With r²SCAN+rVV10, we obtain for Bi<sub>2</sub>La<sub>5</sub>O<sub>12</sub> [C2/m, #12] a cell volume per atom of 16 A^3/atom. Calculations on HfLuN<sub>2</sub> [Fd-3m, #227] with r²SCAN yield a cell volume per atom of 12 A^3/atom. Calculations on GaHfRu<sub>2</sub> [R-3m, #166] with r²SCAN yield a cell volume per atom of 15 A^3/atom. With r²SCAN, we obtain for KBa2AlO4 [P213] a cell volume per atom of 18 A^3/atom. Calculations on AgNa<sub>7</sub>Te<sub>4</sub> [P4<sub>2</sub>/nmc, #137] with r²SCAN+rVV10 yield a cell volume per atom of 30 A^3/atom. Calculations on C<sub>9</sub>Hf<sub>3</sub>SbTlZr<sub>7</sub> [P3m1, #156] with r²SCAN yield a cell volume per atom of 15 A^3/atom. Calculations on Ni23OsO24 [P-3m1] with r²SCAN+U yield a cell volume per atom of 9 A^3/atom. With r²SCAN, we obtain for Fe<sub>6</sub>Pd<sub>3</sub>Rh [C2/m, #12] a cell volume per atom of 13 A^3/atom. Calculations on B35C2N35 [Pmm2] with HSE06+D3 yield a cell volume per atom of 9 A^3/atom. With r²SCAN+rVV10, we obtain for Ba<sub>2</sub>Rb<sub>2</sub>Te<sub>3</sub> [P2<sub>1</sub>3, #198] a cell volume per atom of 41 A^3/atom. With r²SCAN+U, we obtain for CaMnO<sub>4</sub> [I4<sub>1</sub>/amd, #141] a cell volume per atom of 14 A^3/atom. Calculations on CFeO<sub>6</sub>SeTl [R3, #146] with r²SCAN+U+rVV10 yield a cell volume per atom of 14 A^3/atom. With HSE, we obtain for Mg<sub>2</sub>O<sub>3</sub>Zn [Immm, #71] a cell volume per atom of 9 A^3/atom. With r²SCAN, we obtain for B<sub>3</sub>Ba<sub>7</sub>O<sub>13</sub>PTe [P6<sub>3</sub>mc, #186] a cell volume per atom of 17 A^3/atom. Calculations on Ca<sub>24</sub>Mg<sub>7</sub>O<sub>32</sub>Pt [Fmmm, #69] with PBE0 yield a cell volume per atom of 13 A^3/atom. Calculations on GdNbO<sub>6</sub>Ti [Pnc2, #30] with r²SCAN yield a cell volume per atom of 12 A^3/atom.